DFT results

Calculations on a neutral Ge-on-Si antisite (site 6 of 6) in SiGe (P1) (48-atom cell, Ge-rich) with DFT-PBE yield a formation enthalpy of 0.06 eV. With DFT-r2SCAN, we obtain for Ga_Al (site 2 of 3) in ReAl6 (Cmcm) (1 in every 24 substituted) an average DOS within approximately ±0.4 eV of the Fermi level of 0.232 states/eV per atom. Calculations on a sheet of CrCl3 with DFT-HSE06 yield an E_vac − E_VBM of 8.23 eV. Calculations on the PtCu2 (100) surface (C2/m) (slab thickness = 4.0 Å) with DFT-PBE yield a work function φ of 4.94 eV.